Within DFT-r2SCAN, vacancy-ordered double perovskite SnCs2Cl6 (+1.2% biaxial strain parallel to (001)) is found to have an electron effective mass m* of 0.63 m0.
zincospiroffite (Zn2Te3O8) was studied in DFT-PBEsol (remark: doubtful), where its electron effective mass m* equals 1.10 m0.
Within rVV10+U, ordered PbZr0.5Ti0.5O3 (Pmm2) is found to have an electron effective mass m* of 0.32 m0.
Within TPSS, ordered Hf0.5Ti0.5O2 (P-4m2) (under 6 GPa) (remark: doubtful) is found to have an electron effective mass m* of 1.08 m0.
YNaC2O6 (C2) (-0.8% strain applied along the [100] axis) was studied in DFT-PBE (remark: doubtful), where its electron effective mass m* equals 2.12 m0.
Within PBEsol+U, ordered BaTi0.5Zr0.5O3 (P4/mmm) (-1% strain applied along the [100] axis) is found to have an electron effective mass m* of 0.62 m0.
A 2D sheet of As6SSe4Te4 (cell parameters taken from Sb6SSe4Te4) was studied in DFT-r2SCAN (remark: doubtful: a control may not isolate what it is meant to, or may not be quite as described), where its electron effective mass m* equals 0.27 m0.
cubic CsPbBr3 (Pm-3m) (at 3 GPa) was studied in DFT (LDA), where its electron effective mass m* equals 0.16 m0.